1. Al3N2As [Cmc21], +0.75% biaxial strain in the (001) plane: GLLB-SC mean electron mass 0.38 m_e
2. HfTeHI [#160], [1-100], [0001] shear strain component = +6.75%: SOGGA11 (remark: doubtful) mean electron mass 0.71 m_e
3. RbCdCO<sub>3</sub>H [#187]: vdW-DF-cx mean electron mass 0.32 m_e
4. C34H44 [P-1], at 4.5 GPa: DFT-LDA mean electron mass 2.03 m_e